First-principles data

compound, space group, system, method, remark, result
Au2SnBi2, "P2_1/m, monoclinic", -, LDA, -, mean density of states in a window of roughly ±0.2 eV centred on E_F 0.385 states/eV per atom
MnFe2CoNi2, P4mm, -, HSE06, -, mean density of states in a window of roughly ±0.2 eV centred on E_F 0.402 states/eV per atom; spin polarization near the Fermi level -51.41 %; largest local magnetic moment (spin contribution) 3.679 Bohr magnetons
IrNi2, "I4/mmm, tetragonal", "(001)-oriented surface, 20.6 Å film", rVV10, -, mean density of states in a window of roughly ±0.2 eV centred on E_F 1.729 states/eV per atom
CaMgPt2Al2, "P-3m1, trigonal", "(10-10)-oriented surface, 11.4 Å film", r²SCAN, doubtful, mean density of states in a window of roughly ±0.2 eV centred on E_F 0.470 states/eV per atom
TiMoGe4, F222, "(110) surface, 6.4 Å film", HSEsol, doubtful, mean density of states in a window of roughly ±0.2 eV centred on E_F 0.340 states/eV per atom
ScSe5, "Cmcm, orthorhombic", "atomically thin sheet, 2 layers", r2SCAN+rVV10+SOC, doubtful, mean density of states in a window of roughly ±0.2 eV centred on E_F 0.301 states/eV per atom
HfTiAuCu, "P4mm, tetragonal", "(110)-oriented surface, 4.6 Å film", HSE06, doubtful, mean density of states in a window of roughly ±0.2 eV centred on E_F 0.644 states/eV per atom
SrLaGa2, "P2_1/m, monoclinic", "(010)-oriented surface, 10.8 Å film", GGA-PBEsol, -, mean density of states in a window of roughly ±0.2 eV centred on E_F 1.023 states/eV per atom
V3CoNi2Si3, "P3m1, trigonal", -, r2SCAN+rVV10, -, mean density of states in a window of roughly ±0.2 eV centred on E_F 0.780 states/eV per atom
Fe5Al4Si, "P4/mmm, tetragonal", "(101)-oriented surface, 5.5 Å film", GGA-PBEsol, -, mean density of states in a window of roughly ±0.2 eV centred on E_F 0.715 states/eV per atom; spin polarization near the Fermi level -35.01 %; largest local magnetic moment (spin contribution) 2.732 Bohr magnetons
YAu2, I4/mmm, "(001) surface, 17.9 Å film", r2SCAN+SOC, -, mean density of states in a window of roughly ±0.2 eV centred on E_F 0.478 states/eV per atom
eta-Ti3N2, -, "(11-20)-oriented surface, 8.9 Å film", GGA-PBEsol, -, mean density of states in a window of roughly ±0.2 eV centred on E_F 0.610 states/eV per atom
Zr2NbBi, "P4/mmm, tetragonal", "(110)-oriented surface, 12.9 Å film", r2SCAN+SOC, -, mean density of states in a window of roughly ±0.2 eV centred on E_F 0.732 states/eV per atom
Ti4N3, "I4/mmm, tetragonal", "(100)-oriented surface, 8.4 Å film", GGA-PBEsol, -, mean density of states in a window of roughly ±0.2 eV centred on E_F 0.634 states/eV per atom
InBi, -, "(010) thin film, about 8 Å thick (on the ordered crystal's own axes), with Al for the outermost In", GGA-PBEsol, doubtful, mean density of states in a window of roughly ±0.2 eV centred on E_F 0.620 states/eV per atom
NiAuSn2, Pmmn, "(100) surface, 5.8 Å film", LDA, doubtful, mean density of states in a window of roughly ±0.2 eV centred on E_F 0.619 states/eV per atom
MnFe, P-6m2, "(11-20) surface, 7.3 Å film", GGA-PBEsol, doubtful, mean density of states in a window of roughly ±0.2 eV centred on E_F 1.148 states/eV per atom; spin polarization near the Fermi level 11.04 %; largest local magnetic moment (spin contribution) 2.937 Bohr magnetons
CoGe2, I4/mcm, "(101) surface, 9.4 Å film", MS-PBEl, -, mean density of states in a window of roughly ±0.2 eV centred on E_F 0.572 states/eV per atom
NbPtGe, "Pnma, orthorhombic", "(001)-oriented surface, 15.0 Å film", r²SCAN, -, mean density of states in a window of roughly ±0.2 eV centred on E_F 0.578 states/eV per atom
Mg2Sc2Ag3, R-3m, -, r²SCAN, -, mean density of states in a window of roughly ±0.2 eV centred on E_F 0.499 states/eV per atom
Nb4Mo3Cr, "P4/mmm, tetragonal", "(110)-oriented surface, 11.2 Å film", r²SCAN, -, mean density of states in a window of roughly ±0.2 eV centred on E_F 0.851 states/eV per atom
HfMnIrRh, "F-43m, cubic", "(110)-oriented surface, 6.6 Å film", HSE06, -, mean density of states in a window of roughly ±0.2 eV centred on E_F 0.311 states/eV per atom; largest local magnetic moment (spin contribution) 4.444 Bohr magnetons
AuCuSi, "F-43m, cubic", "(110)-oriented surface, 4.0 Å film", GGA-PBEsol, doubtful, mean density of states in a window of roughly ±0.2 eV centred on E_F 0.435 states/eV per atom
CaAg2Ga, "R-3m, rhombohedral", -, r²SCAN, -, mean density of states in a window of roughly ±0.2 eV centred on E_F 0.359 states/eV per atom; average electron speed at the Fermi level 8.802 10⁵ m/s
Au2Cu, -, "(001) thin film, about 11 Å thick", GGA-PBEsol, doubtful, mean density of states in a window of roughly ±0.2 eV centred on E_F 0.264 states/eV per atom
MnAu4Ag, P4/mmm, "(101) surface, 9.4 Å film", r2SCAN+rVV10, not the ground state; doubtful, mean density of states in a window of roughly ±0.2 eV centred on E_F 0.353 states/eV per atom; spin polarization near the Fermi level -0.66 %
Pt2Au2Cu3, P-1, "(010) surface, 10.7 Å film", r2SCAN+SOC, -, mean density of states in a window of roughly ±0.2 eV centred on E_F 0.470 states/eV per atom
Ti2Pt, -, "(100) thin film, about 8 Å thick, with Cu for the outermost Pt", GGA-PBEsol, -, mean density of states in a window of roughly ±0.2 eV centred on E_F 1.263 states/eV per atom
Sc2CoSi2, "P4/mbm, tetragonal", "(100)-oriented surface, 15.2 Å film", r2SCAN+rVV10, -, mean density of states in a window of roughly ±0.2 eV centred on E_F 0.688 states/eV per atom
Sr2Mg6Sn3, "P-62m, hexagonal", "(10-10)-oriented surface, 14.9 Å film", r²SCAN, -, mean density of states in a window of roughly ±0.2 eV centred on E_F 0.281 states/eV per atom
SnGeIn4Te8, C2/m, "sheet, 1 layer", r²SCAN, -, mean density of states in a window of roughly ±0.2 eV centred on E_F 0.254 states/eV per atom
Si5C3, "P3m1, trigonal", -, r²SCAN, -, mean density of states in a window of roughly ±0.2 eV centred on E_F 0.167 states/eV per atom